Relaxed structures from a DFT study of Se on Ge's site at the 30° Shockley partial in Ge (Fd-3m)

They can include metastable forms and reference structures, such as a clean host or a free molecule. Learned potentials proposed many of the starting structures, and made any amorphous part.

The defect in the dipole's cell (Ge575Se), relaxed in r2SCAN:
576
Lattice="21.4749 -19.7064 0.976 20.3655 19.7064 -0.8394 0 0 16.0607" pbc="T T T"
Ge 12.515 9.421 -0.332
Ge 28.771 10.249 -0.282
Ge 17.222 6.145 -0.156
Ge 26.488 6.965 -0.197
Ge 26.47 9.414 -0.197
Ge 14.853 10.237 -0.206
Ge 14.883 12.708 -0.183
Ge 21.939 2.859 -0.05
Ge 17.278 3.687 -0.087
Ge 24.24 3.69 -0.083
Ge 24.182 6.141 -0.136
Ge 19.543 6.96 -0.129
Ge 19.525 9.418 -0.142
Ge 21.844 10.236 -0.141
Ge 21.855 12.693 -0.11
Ge 17.222 13.517 -0.117
Ge 24.169 13.514 -0.14
Ge 24.208 15.971 -0.071
Ge 17.288 15.978 -0.035
Ge 19.626 16.808 -0.014
Ge 19.742 -0.417 0.087
Ge 15.199 0.405 0.078
Ge 22.04 0.404 0.061
Ge 12.934 -0.429 0.162
Ge 12.97 -2.899 0.291
Ge 26.884 -2.871 0.259
Ge 29.329 -6.95 0.423
Ge 10.749 -6.299 0.459
Ge 31.665 -6.094 0.531
Ge 10.742 -3.893 0.461
Ge 31.669 -3.598 0.458
Ge 8.414 -7.024 0.586
Ge 6.144 -2.896 0.704
Ge 34.037 -2.839 0.889
Ge 6.203 -0.412 0.878
Ge 3.947 0.426 0.976
Ge 41.299 -0.428 1.11
Ge 39.016 0.417 1.169
Ge 4.231 2.884 1.194
Ge 34.278 -0.381 1.345
Ge 6.599 3.685 1.273
Ge 6.648 6.152 1.365
Ge 34.625 3.789 1.485
Ge 34.603 6.226 1.516
Ge 32.36 2.911 1.568
Ge 8.996 6.939 1.582
Ge 29.946 7.003 1.644
Ge 11.347 10.268 1.646
Ge 29.95 9.453 1.699
Ge 9.6 -0.652 1.797
Ge 11.434 2.809 1.757
Ge 13.753 3.67 1.84
Ge 27.701 3.713 1.838
Ge 13.71 6.135 1.753
Ge 27.651 6.164 1.81
Ge 16.038 6.96 1.835
Ge 16.029 9.424 1.814
Ge 25.309 10.231 1.819
Ge 25.315 12.68 1.846
Ge 18.456 2.862 1.944
Ge 25.407 2.858 1.93
Ge 20.767 3.681 1.946
Ge 20.708 6.137 1.887
Ge 23.019 6.958 1.872
Ge 22.999 9.412 1.862
Ge 18.357 10.238 1.863
Ge 18.377 12.699 1.894
Ge 20.703 13.518 1.908
Ge 30.073 -0.413 1.993
Ge 25.546 0.406 2.008
Ge 20.757 15.976 1.985
Ge 23.078 16.806 1.961
Ge 16.285 -0.419 2.139
Ge 23.244 -0.421 2.057
Ge 11.749 0.384 2.143
Ge 18.584 0.408 2.094
Ge 18.773 -16.819 2.183
Ge 21.093 -15.986 2.164
Ge 21.143 -13.527 2.241
Ge 21.064 -3.69 2.204
Ge 16.421 -2.875 2.226
Ge 23.376 -2.875 2.206
Ge 16.547 -12.677 2.299
Ge 23.469 -12.709 2.258
Ge 16.533 -10.229 2.326
Ge 23.483 -10.248 2.289
Ge 18.844 -9.415 2.287
Ge 25.812 -9.435 2.339
Ge 18.815 -6.962 2.276
Ge 25.798 -6.971 2.318
Ge 14.176 -6.162 2.347
Ge 21.128 -6.146 2.264
Ge 14.128 -3.709 2.295
Ge 28.078 -3.685 2.311
Ge 11.9 -9.453 2.449
Ge 28.127 -6.15 2.403
Ge 9.583 -3.009 2.435
Ge 30.4 -2.835 2.396
Ge 32.227 0.609 2.361
Ge 30.493 -10.282 2.51
Ge 11.884 -7.014 2.479
Ge 32.845 -6.952 2.575
Ge 7.256 -6.218 2.611
Ge 7.279 -3.779 2.657
Ge 35.192 -6.161 2.79
Ge 7.575 0.375 2.801
Ge 35.244 -3.691 2.88
Ge 37.614 -2.897 2.958
Ge 2.832 -0.428 2.977
Ge 0.548 0.415 3.039
Ge 37.904 -0.439 3.172
Ge 35.646 0.399 3.273
Ge 7.799 2.824 3.262
Ge 35.722 2.88 3.442
Ge 10.174 6.078 3.625
Ge 33.485 7.027 3.562
Ge 10.169 3.582 3.692
Se 31.106 3.895 3.655
Ge 31.122 6.42 3.691
Ge 12.509 6.937 3.733
Ge 12.515 9.422 3.684
Ge 28.785 10.239 3.731
Ge 26.489 6.979 3.823
Ge 26.473 9.428 3.816
Ge 14.851 10.242 3.81
Ge 14.875 12.715 3.836
Ge 28.721 2.82 3.884
Ge 14.947 2.854 3.892
Ge 17.269 3.68 3.93
Ge 24.245 3.685 3.933
Ge 17.214 6.14 3.86
Ge 24.188 6.14 3.877
Ge 19.536 6.957 3.887
Ge 19.523 9.417 3.872
Ge 21.843 10.237 3.874
Ge 21.861 12.695 3.903
Ge 17.215 13.519 3.906
Ge 24.179 13.515 3.872
Ge 24.228 15.973 3.938
Ge 28.907 0.359 4.001
Ge 21.943 2.86 3.962
Ge 17.273 15.981 3.992
Ge 19.609 16.807 4.009
Ge 19.79 -0.415 4.089
Ge 26.616 -0.421 4.073
Ge 15.072 0.402 4.127
Ge 22.088 0.406 4.065
Ge 22.221 -16.82 4.164
Ge 17.654 -15.975 4.219
Ge 24.559 -15.99 4.188
Ge 17.593 -3.693 4.232
Ge 24.553 -3.7 4.236
Ge 19.896 -2.87 4.203
Ge 12.765 -0.455 4.24
Ge 17.681 -13.52 4.288
Ge 24.621 -13.529 4.269
Ge 19.995 -12.699 4.26
Ge 26.96 -12.718 4.338
Ge 19.997 -10.242 4.291
Ge 15.379 -9.416 4.347
Ge 22.317 -9.428 4.295
Ge 15.348 -6.966 4.341
Ge 22.293 -6.97 4.28
Ge 24.615 -6.158 4.31
Ge 17.655 -6.147 4.286
Ge 12.972 -2.902 4.313
Ge 26.871 -2.873 4.284
Ge 13.072 -10.244 4.427
Ge 26.986 -10.248 4.361
Ge 29.335 -6.952 4.437
Ge 29.325 -9.435 4.489
Ge 10.701 -6.169 4.485
Ge 31.674 -6.098 4.543
Ge 10.684 -3.707 4.494
Ge 31.69 -3.604 4.471
Ge 8.409 -7.019 4.601
Ge 6.186 -2.926 4.709
Ge 6.401 -0.46 4.823
Ge 34.076 -2.858 4.891
Ge 4.099 0.406 4.94
Ge 32.299 0.61 4.914
Ge 41.231 -0.428 5.172
Ge 38.945 0.415 5.246
Ge 4.254 2.875 5.198
Ge 34.464 -0.422 5.256
Ge 6.613 3.676 5.269
Ge 6.657 6.146 5.369
Ge 34.608 3.802 5.452
Ge 34.608 6.235 5.563
Ge 9.002 6.937 5.592
Ge 32.339 2.947 5.659
Ge 29.948 9.458 5.728
Ge 11.346 10.269 5.663
Ge 11.402 2.792 5.788
Ge 13.699 6.123 5.773
Ge 27.64 6.167 5.825
Ge 29.938 7.012 5.765
Ge 16.027 9.418 5.827
Ge 25.308 10.228 5.838
Ge 30.257 -0.388 5.941
Ge 13.735 3.652 5.862
Ge 27.672 3.718 5.91
Ge 20.709 6.138 5.9
Ge 16.03 6.952 5.852
Ge 23.021 6.957 5.886
Ge 22.998 9.41 5.876
Ge 18.357 10.233 5.877
Ge 18.382 12.694 5.905
Ge 25.308 12.676 5.868
Ge 20.707 13.517 5.92
Ge 18.459 2.863 5.955
Ge 25.388 2.857 5.952
Ge 20.768 3.683 5.959
Ge 20.765 15.976 5.992
Ge 23.089 16.808 5.967
Ge 16.322 -0.421 6.103
Ge 23.214 -0.423 6.107
Ge 18.611 0.409 6.075
Ge 25.506 0.405 6.085
Ge 18.759 -16.82 6.212
Ge 21.082 -15.985 6.189
Ge 21.062 -3.693 6.223
Ge 16.426 -2.876 6.232
Ge 23.372 -2.877 6.226
Ge 21.137 -13.527 6.262
Ge 16.551 -12.675 6.313
Ge 23.463 -12.704 6.278
Ge 16.533 -10.226 6.346
Ge 23.483 -10.243 6.306
Ge 18.845 -9.415 6.305
Ge 18.813 -6.962 6.297
Ge 25.807 -6.964 6.333
Ge 21.126 -6.148 6.283
Ge 14.135 -3.712 6.316
Ge 28.102 -3.67 6.323
Ge 11.576 0.359 6.267
Ge 11.901 -9.458 6.444
Ge 25.813 -9.43 6.357
Ge 11.889 -7.021 6.442
Ge 14.181 -6.165 6.356
Ge 28.139 -6.14 6.415
Ge 30.437 -2.822 6.405
Ge 30.494 -10.283 6.525
Ge 32.839 -6.951 6.596
Ge 7.247 -6.223 6.633
Ge 9.549 -2.998 6.585
Ge 7.256 -3.787 6.705
Ge 35.183 -6.158 6.814
Ge 35.23 -3.687 6.916
Ge 2.901 -0.426 6.934
Ge 7.389 0.412 6.926
Ge 37.589 -2.888 6.986
Ge 0.615 0.415 7.007
Ge 37.747 -0.419 7.238
Ge 9.528 -0.646 7.26
Ge 7.763 2.846 7.295
Ge 35.443 0.446 7.363
Ge 35.644 2.911 7.469
Ge 10.165 6.082 7.645
Ge 33.44 7.027 7.59
Ge 10.149 3.589 7.715
Ge 31.124 3.725 7.706
Ge 31.15 6.181 7.711
Ge 12.503 6.938 7.749
Ge 12.515 9.421 7.698
Ge 28.771 10.25 7.748
Ge 26.484 6.967 7.848
Ge 26.469 9.415 7.832
Ge 14.853 10.237 7.823
Ge 14.883 12.707 7.846
Ge 14.963 2.854 7.904
Ge 28.851 2.882 7.887
Ge 17.277 3.687 7.944
Ge 17.221 6.145 7.874
Ge 24.18 6.14 7.896
Ge 19.542 6.96 7.903
Ge 19.525 9.418 7.888
Ge 21.844 10.236 7.891
Ge 21.854 12.693 7.92
Ge 17.222 13.518 7.913
Ge 24.168 13.514 7.891
Ge 29.06 0.439 7.957
Ge 21.931 2.858 7.981
Ge 24.232 3.687 7.956
Ge 17.288 15.979 7.996
Ge 24.207 15.971 7.959
Ge 19.625 16.808 8.016
Ge 19.74 -0.418 8.118
Ge 26.755 -0.422 8.059
Ge 15.198 0.406 8.109
Ge 22.038 0.403 8.094
Ge 22.235 -16.82 8.172
Ge 17.61 -15.98 8.234
Ge 24.572 -15.993 8.191
Ge 17.584 -3.691 8.25
Ge 19.887 -2.872 8.22
Ge 12.934 -0.429 8.192
Ge 17.668 -13.522 8.311
Ge 24.627 -13.532 8.277
Ge 19.987 -12.702 8.279
Ge 26.966 -12.726 8.348
Ge 19.998 -10.244 8.308
Ge 22.318 -9.426 8.311
Ge 22.299 -6.967 8.296
Ge 24.622 -6.152 8.324
Ge 17.643 -6.146 8.304
Ge 24.563 -3.692 8.251
Ge 12.97 -2.899 8.321
Ge 26.886 -2.873 8.293
Ge 26.988 -10.255 8.374
Ge 13.056 -10.234 8.449
Ge 15.368 -9.422 8.366
Ge 15.337 -6.972 8.361
Ge 29.325 -9.438 8.504
Ge 29.331 -6.954 8.454
Ge 10.749 -6.3 8.491
Ge 10.741 -3.894 8.491
Ge 31.675 -3.602 8.498
Ge 8.413 -7.023 8.611
Ge 31.665 -6.096 8.564
Ge 6.143 -2.897 8.734
Ge 34.043 -2.843 8.925
Ge 6.202 -0.412 8.908
Ge 3.946 0.425 9.006
Ge 41.296 -0.427 9.14
Ge 39.011 0.416 9.202
Ge 4.231 2.883 9.224
Ge 6.599 3.684 9.304
Ge 34.267 -0.393 9.382
Ge 6.648 6.151 9.395
Ge 34.563 3.775 9.521
Ge 34.593 6.211 9.572
Ge 8.996 6.938 9.613
Ge 32.265 2.99 9.739
Ge 29.949 7.02 9.71
Ge 29.945 9.457 9.726
Ge 11.347 10.266 9.677
Ge 9.6 -0.653 9.827
Ge 11.434 2.809 9.787
Ge 13.71 6.135 9.783
Ge 27.661 6.157 9.837
Ge 16.029 9.425 9.844
Ge 13.752 3.67 9.871
Ge 27.697 3.705 9.9
Ge 20.708 6.137 9.919
Ge 16.037 6.961 9.866
Ge 23.021 6.957 9.907
Ge 23.001 9.411 9.893
Ge 18.357 10.239 9.893
Ge 25.311 10.229 9.852
Ge 18.377 12.7 9.924
Ge 25.315 12.678 9.877
Ge 20.702 13.519 9.939
Ge 30.089 -0.405 10.042
Ge 25.545 0.407 10.046
Ge 18.454 2.863 9.976
Ge 25.407 2.862 9.959
Ge 20.765 3.682 9.98
Ge 20.757 15.977 10.015
Ge 23.079 16.806 9.992
Ge 23.245 -0.421 10.089
Ge 18.584 0.409 10.125
Ge 18.759 -16.819 10.212
Ge 21.084 -15.987 10.192
Ge 21.066 -3.691 10.236
Ge 23.377 -2.875 10.239
Ge 16.284 -0.419 10.169
Ge 11.748 0.384 10.174
Ge 21.142 -13.529 10.273
Ge 16.533 -12.681 10.334
Ge 23.467 -12.711 10.289
Ge 23.483 -10.249 10.32
Ge 18.842 -9.417 10.319
Ge 18.815 -6.963 10.307
Ge 25.799 -6.972 10.349
Ge 21.128 -6.147 10.295
Ge 14.128 -3.708 10.326
Ge 28.084 -3.687 10.343
Ge 16.42 -2.874 10.257
Ge 16.53 -10.233 10.361
Ge 25.811 -9.436 10.37
Ge 14.175 -6.161 10.378
Ge 28.128 -6.151 10.433
Ge 30.403 -2.829 10.429
Ge 32.239 0.633 10.377
Ge 30.494 -10.284 10.541
Ge 11.897 -9.453 10.488
Ge 11.884 -7.015 10.511
Ge 9.582 -3.009 10.465
Ge 32.846 -6.955 10.606
Ge 7.256 -6.22 10.642
Ge 7.279 -3.781 10.686
Ge 35.194 -6.166 10.82
Ge 7.575 0.374 10.831
Ge 35.249 -3.699 10.911
Ge 37.615 -2.897 10.99
Ge 2.832 -0.429 11.007
Ge 0.547 0.415 11.068
Ge 37.899 -0.439 11.203
Ge 35.643 0.398 11.301
Ge 7.8 2.823 11.292
Ge 35.703 2.881 11.469
Ge 33.431 7.02 11.593
Ge 10.169 3.581 11.723
Ge 31.089 3.886 11.707
Ge 10.175 6.077 11.655
Ge 31.097 6.292 11.717
Ge 12.516 9.421 11.714
Ge 12.509 6.937 11.764
Ge 26.477 9.421 11.847
Ge 14.852 10.241 11.842
Ge 28.786 10.24 11.764
Ge 14.947 2.855 11.922
Ge 28.865 2.883 11.893
Ge 17.214 6.141 11.891
Ge 24.194 6.139 11.909
Ge 19.537 6.958 11.918
Ge 26.498 6.972 11.853
Ge 19.524 9.417 11.902
Ge 21.843 10.237 11.904
Ge 14.876 12.714 11.868
Ge 21.861 12.695 11.933
Ge 17.216 13.519 11.937
Ge 24.18 13.514 11.903
Ge 28.898 0.414 12.018
Ge 21.945 2.861 11.994
Ge 17.267 3.681 11.963
Ge 24.246 3.685 11.965
Ge 17.275 15.98 12.021
Ge 24.229 15.973 11.968
Ge 19.611 16.807 12.04
Ge 19.791 -0.415 12.12
Ge 26.634 -0.421 12.104
Ge 22.089 0.407 12.095
Ge 22.219 -16.821 12.19
Ge 17.637 -15.979 12.247
Ge 24.557 -15.991 12.216
Ge 19.895 -2.869 12.233
Ge 15.072 0.403 12.158
Ge 17.678 -13.522 12.318
Ge 24.621 -13.53 12.299
Ge 19.992 -12.701 12.29
Ge 19.997 -10.243 12.321
Ge 22.316 -9.427 12.325
Ge 22.293 -6.969 12.311
Ge 24.615 -6.157 12.339
Ge 17.653 -6.147 12.316
Ge 17.593 -3.694 12.262
Ge 24.556 -3.699 12.269
Ge 12.971 -2.901 12.344
Ge 26.871 -2.869 12.309
Ge 12.765 -0.455 12.27
Ge 26.96 -12.719 12.368
Ge 26.987 -10.249 12.391
Ge 15.371 -9.417 12.377
Ge 15.348 -6.968 12.372
Ge 13.072 -10.258 12.459
Ge 29.326 -9.436 12.519
Ge 29.336 -6.953 12.467
Ge 10.7 -6.169 12.515
Ge 10.684 -3.707 12.524
Ge 31.694 -3.607 12.499
Ge 8.409 -7.02 12.632
Ge 31.675 -6.1 12.573
Ge 6.187 -2.928 12.74
Ge 34.081 -2.863 12.918
Ge 6.401 -0.462 12.852
Ge 32.312 0.627 12.946
Ge 4.099 0.405 12.97
Ge 41.231 -0.428 13.202
Ge 4.253 2.874 13.227
Ge 34.453 -0.429 13.279
Ge 38.945 0.414 13.274
Ge 6.613 3.676 13.299
Ge 6.657 6.146 13.399
Ge 34.591 3.784 13.496
Ge 32.302 2.984 13.604
Ge 34.602 6.219 13.568
Ge 9.002 6.936 13.622
Ge 11.346 10.268 13.693
Ge 11.404 2.791 13.818
Ge 13.7 6.123 13.803
Ge 29.947 7.022 13.758
Ge 29.946 9.458 13.765
Ge 30.263 -0.38 13.936
Ge 13.736 3.652 13.893
Ge 27.696 3.707 13.893
Ge 20.712 6.139 13.93
Ge 27.658 6.158 13.854
Ge 16.03 6.952 13.883
Ge 23.023 6.957 13.914
Ge 16.027 9.418 13.858
Ge 23 9.41 13.906
Ge 18.358 10.233 13.908
Ge 25.31 10.226 13.867
Ge 18.383 12.694 13.936
Ge 25.309 12.674 13.899
Ge 18.46 2.864 13.986
Ge 25.407 2.864 13.98
Ge 20.77 3.684 13.99
Ge 20.708 13.517 13.95
Ge 20.767 15.975 14.023
Ge 23.091 16.808 13.998
Ge 16.323 -0.42 14.133
Ge 23.219 -0.421 14.137
Ge 18.612 0.41 14.106
Ge 25.508 0.41 14.107
Ge 18.76 -16.82 14.235
Ge 21.083 -15.985 14.215
Ge 21.138 -13.526 14.29
Ge 16.54 -12.677 14.339
Ge 23.463 -12.703 14.307
Ge 23.484 -10.242 14.336
Ge 18.843 -9.415 14.335
Ge 18.813 -6.962 14.327
Ge 21.125 -6.147 14.313
Ge 14.135 -3.712 14.346
Ge 21.062 -3.692 14.253
Ge 16.425 -2.875 14.262
Ge 23.371 -2.875 14.256
Ge 11.576 0.359 14.297
Ge 16.532 -10.229 14.372
Ge 25.814 -9.429 14.387
Ge 25.807 -6.963 14.362
Ge 14.181 -6.164 14.385
Ge 28.139 -6.137 14.442
Ge 28.1 -3.666 14.35
Ge 30.434 -2.811 14.423
Ge 11.898 -9.457 14.468
Ge 11.889 -7.021 14.472
Ge 30.495 -10.284 14.554
Ge 32.84 -6.953 14.625
Ge 9.549 -2.998 14.615
Ge 7.249 -6.226 14.665
Ge 7.256 -3.789 14.737
Ge 35.184 -6.159 14.846
Ge 35.232 -3.688 14.943
Ge 37.591 -2.889 15.015
Ge 2.902 -0.425 14.964
Ge 0.616 0.415 15.037
Ge 7.389 0.411 14.956
Ge 9.528 -0.647 15.291
Ge 37.75 -0.42 15.269
Ge 7.763 2.845 15.326
Ge 35.447 0.449 15.377
Ge 35.674 2.913 15.478
Ge 33.443 7.027 15.595
Ge 10.15 3.589 15.744
Ge 31.135 3.718 15.678
Ge 10.165 6.082 15.675
Ge 31.154 6.177 15.71
Ge 12.504 6.938 15.78
Ge 14.964 2.853 15.934
Ge 28.861 2.88 15.892
Ge 29.064 0.436 15.958
Ge 26.756 -0.42 16.081
Ge 22.236 -16.82 16.2
Ge 24.573 -15.992 16.221
Ge 19.886 -2.871 16.249
Ge 17.632 -15.978 16.265
Ge 17.672 -13.52 16.331
Ge 24.628 -13.531 16.307
Ge 19.989 -12.7 16.307
Ge 19.999 -10.242 16.336
Ge 22.318 -9.425 16.341
Ge 22.299 -6.966 16.325
Ge 17.643 -6.146 16.333
Ge 17.584 -3.691 16.279
Ge 24.562 -3.691 16.28
Ge 26.967 -12.725 16.377
Ge 26.988 -10.253 16.404
Ge 15.369 -9.422 16.391
Ge 15.337 -6.972 16.389
Ge 24.622 -6.151 16.353
Ge 13.057 -10.234 16.471
Ge 29.325 -9.436 16.533
